Simulation summary

gas-phase dissociative ionization e⁻ + ScEtCl2 → ScEtCl + Cl⁺ + 2 e⁻
functional: PBE0-D3(BJ)//ωB97X-D3(BJ)
remark: not checked against measurements
thermochemical threshold energy at 0 K: 18.31 eV

pair of neutral Ti and Rh atoms in vacuum, lowest electronic state found, relative to the separate atoms
functional: scalar-relativistic CCSD(T)
remark: not checked against measurements
interaction energy (0.3 Å apart): 6745.9 eV
interaction energy (0.35 Å apart): 4514.7 eV
interaction energy (0.4 Å apart): 3151.1 eV
interaction energy (0.45 Å apart): 2268.1 eV
interaction energy (0.5 Å apart): 1670.4 eV
interaction energy (0.6 Å apart): 954.7 eV

K6ZnBi5 [Pmmn], r2SCAN structure, axes a < c < b
functional: LAK + Boltzmann transport with a constant mean free path
remark: the same calculation in r2SCAN missed its lab check; without dispersion, so weakly bound layers or chains may lie too far apart; its Fermi surface is small, so slight doping could change this greatly; the mean Hall coefficient's sign depends on the scattering that is assumed; so anisotropic that a polycrystal's value can lie far from the mean; numerically unsure, as it hardly conducts in one direction
ordinary weak-field Hall coefficient at 295 K (negative if electron-like) (field along a): -125 ×10⁻¹⁰ m³/C
ordinary weak-field Hall coefficient at 295 K (negative if electron-like) (field along b): 38.3 ×10⁻¹⁰ m³/C
ordinary weak-field Hall coefficient at 295 K (negative if electron-like) (field along c): 43.5 ×10⁻¹⁰ m³/C
ordinary weak-field Hall coefficient at 295 K (negative if electron-like) (averaged over directions): -14.5 ×10⁻¹⁰ m³/C

a Si vacancy with added 2 H near the interface of Si3N4 on Si(001), 3.8 Å into the Si from interface 1
functional: HSE06
remark: one site in one model
net spin moment (charge state -2): 0.00 μB

ligand detachment step on Al₃Ta(110) with Al termination (Ta(CH₃CH(CH₂)CH₃)I4* → TaI₄* + CH₃CH(CH₂)CH₃*)
functional: RPBE//rev-vdW-DF2
activation barrier from the adsorbed reactant: 0.09 eV

rutile O₂Sn [P4₂/mnm], O self-interstitial (Oᵢ), charge +1, spin 1/2, about C1 symmetry, nucleus: Sn with 6 O at 1.96 to 2.11 Å, 2.11 Å from the atom with the most spin
functional: DD-PBE0 on HSE06 geometries
remark: the isotropic part lacks core polarization
isotropic ¹¹⁹Sn hyperfine coupling a: 32.8 MHz
axial ¹¹⁹Sn hyperfine coupling b (A∥ = a + 2b): -2.74 MHz

second transition state of F⁻ attack on the GeO₂ model cluster Ge(OH)₃-OGe(OH)₃ in aqueous solution (Ge–O cleavage pathway), 3 further explicit waters, etchant at 1 mol/L, associative path; at this point: Ge-O breaks
functional: B3LYP-D4/C-PCM
Ge-O distance (bond to the leaving group): 2.765 Å
magnitude of the imaginary frequency: 94 cm-1

bond scission of adsorbed CF₂C(O)CHC(CF)O that gives CC(O)CHC(CF₂)O* and F* on copper (111)
functional: harmonic transition-state theory on RPBE//rev-vdW-DF2
log10 of the forward rate constant in s⁻¹ (200 °C): 7.1
log10 of the forward rate constant in s⁻¹ (300 °C): 8.2
log10 of the forward rate constant in s⁻¹ (400 °C): 9.1
log10 of the backward rate constant in s⁻¹ (300 °C, per site at unit coverages): 6.2